{"formula": "magnesium orthogermanate", "sg": "Imma", "case": "neutral Mg vacancy (V_Mg) (site 1 of 3), 28-atom supercell, elemental reference states", "xc": "SevenNet-0 (machine-learned potential)", "formation enthalpy [eV]": 8.50}
{"formula": "C2 Cs2 Pt1", "sg": "P3̄m1", "case": "neutral C vacancy (V_C), 30-atom supercell, elemental reference states", "xc": "DFT-PBEsol", "formation enthalpy [eV]": 4.05}
{"formula": "TaPt3SSe7", "sg": "P3m1", "case": "neutral Pt vacancy (site 3 of 3), 36-atom cell, from the pure elements", "xc": "DFT-PBE", "remark": "doubtful: it includes the strain energy of another functional's geometry", "formation enthalpy [eV]": 2.72}
{"formula": "ordered WSe₁.₅Te₀.₅", "sg": "P3̄m1", "case": "neutral Te on the W site (Te_W) (next to 6 Se), 36-atom supercell, elemental reference states", "xc": "rev-vdW-DF2", "formation enthalpy [eV]": 4.50}
{"formula": "Al1 Ga1 In1 N3", "sg": "P3m1", "case": "neutral In vacancy (V_In) (site 2 of 2), 36-atom supercell, elemental reference states", "xc": "DFT-PBEsol", "formation enthalpy [eV]": 5.71}
{"formula": "Ge4 Nb1 Ti1", "sg": "F222", "case": "neutral O at an interstitial site (Oᵢ), 36-atom supercell, elemental reference states", "xc": "DFT-r2SCAN", "formation enthalpy [eV]": -0.27}
{"formula": "Hf1 O8 Ti1 Zr2", "sg": "C222", "case": "neutral O vacancy (V_O) (next to 1 Ti and 2 Zr), 36-atom supercell, elemental reference states", "xc": "r2SCAN+D3(BJ)-ATM", "remark": "doubtful: it includes the strain energy of another functional's geometry", "formation enthalpy [eV]": 6.29}
{"formula": "C15 HfW2", "sg": "Fd-3m", "case": "neutral Hf-on-W antisite, 24-atom cell, Hf-rich", "xc": "DFT-PBEsol", "formation enthalpy [eV]": 0.54}
{"formula": "Au3AgIn", "sg": "P3m1", "case": "neutral Au vacancy (next to 2 Ag, 6 Au and 3 In), 30-atom cell, from the pure elements", "xc": "vdW-DF-C09", "remark": "doubtful: it includes the strain energy of another functional's geometry", "formation enthalpy [eV]": 1.04}
{"formula": "ZnV2O6", "sg": "C2", "case": "neutral V-on-Zn antisite, 36-atom cell, from the pure elements", "xc": "DFT-PBEsol", "formation enthalpy [eV]": -1.88}
{"formula": "ordered Hf₀.₅Ti₀.₅Si", "sg": "P2₁/m", "case": "neutral Ti vacancy (V_Ti), 32-atom supercell, elemental reference states", "xc": "DFT-r2SCAN", "remark": "doubtful: it includes the strain energy of another functional's geometry", "formation enthalpy [eV]": 3.44}
{"formula": "BaCdPF", "sg": "P4/nmm", "case": "neutral F vacancy, 32-atom cell, from the pure elements", "xc": "r2SCAN+D3(BJ)-ATM", "formation enthalpy [eV]": 6.76}
{"formula": "Ba2ZrSnO6", "sg": "P4/mmm", "case": "neutral Ba interstitial, 30-atom cell, from the pure elements", "xc": "SevenNet-l3i5 (machine-learned potential)", "formation enthalpy [eV]": 8.57}
{"formula": "Ag2 Au1 Ir1", "sg": "Pmm2", "case": "neutral Ir vacancy (V_Ir), 32-atom supercell, elemental reference states", "xc": "PET-MAD-S 1.6 (machine-learned potential)", "formation enthalpy [eV]": 0.06}
{"formula": "TaWS4", "sg": "Cm", "case": "neutral S vacancy (site 1 of 4), 36-atom cell, from the pure elements", "xc": "PET-OMAD-S (machine-learned potential)", "remark": "doubtful: it includes the strain energy of another functional's geometry", "formation enthalpy [eV]": 3.49}
{"formula": "Hf1 O5 W1", "sg": "Pmma", "case": "neutral Hf on the W site (Hf_W), 28-atom supercell, elemental reference states", "xc": "DFT-r2SCAN", "remark": "doubtful: it includes the strain energy of another functional's geometry", "formation enthalpy [eV]": -0.37}
{"formula": "Al2 Ga1 Li3 O6", "sg": "C2/m", "case": "neutral Li on the Al site (Li_Al), 36-atom supercell, elemental reference states", "xc": "PBE+D3", "remark": "doubtful: it includes the strain energy of another functional's geometry", "formation enthalpy [eV]": 6.56}
{"formula": "O9 Pb3 Ti2 Zr1", "sg": "Cm", "case": "neutral O vacancy (V_O) (site 5 of 6), 30-atom supercell, elemental reference states", "xc": "DFT-PBEsol", "formation enthalpy [eV]": 5.01}
{"formula": "TiMoC", "sg": "P3m1", "case": "neutral Mo-on-Ti antisite, 27-atom cell, from the pure elements", "xc": "DFT-PBE", "formation enthalpy [eV]": 0.78}
{"formula": "GaSc3N4", "sg": "P-43m", "case": "neutral F interstitial, 32-atom cell, from the pure elements", "xc": "SevenNet-l3i5+D3(BJ) (machine-learned potential)", "formation enthalpy [eV]": -2.25}
{"formula": "sodium orthovanadate", "sg": "I4̄2m", "case": "neutral O vacancy (Vac_O), 32-atom supercell, elemental reference states", "xc": "DFT-PBEsol", "formation enthalpy [eV]": 5.10}
{"formula": "orthorhombic barium titanate", "case": "neutral O vacancy (V_O) (next to 2 Ti), 30-atom supercell, elemental reference states", "xc": "DFT-PBEsol", "formation enthalpy [eV]": 5.59}
{"formula": "Zn2Hg2S3Se", "sg": "Pmm2", "case": "neutral Se vacancy, 32-atom cell, from the pure elements", "xc": "DFT (LDA)", "remark": "doubtful: it includes the strain energy of another functional's geometry", "formation enthalpy [eV]": 2.32}
{"formula": "Hf1 S2 Se2 W1", "sg": "P3m1", "case": "neutral Se vacancy (V_Se) (next to 3 W), 24-atom supercell, elemental reference states", "xc": "PET-MAD-S 1.6 (machine-learned potential)", "remark": "doubtful: it includes the strain energy of another functional's geometry", "formation enthalpy [eV]": 3.94}